DFT results

RPBE on rescaled r2SCAN geometries gives vacancy-trapped carbon in palladium (Pd) (space group Fm-3m) (vacancies in equilibrium, under 1 bar each of CH4 and H2, if no compound forms) (remark: not checked against measurements; run without spin, though r2SCAN would give the crystal moments; a site further from the vacancy may bind it more) a log₁₀ ceq (dissolved C atoms per host atom, T = 100 °C) of -27.0, a log₁₀ ceq (dissolved C atoms per host atom, T = 400 °C) of -12.3 and a log₁₀ ceq (dissolved C atoms per host atom, T = 800 °C) of -5.2.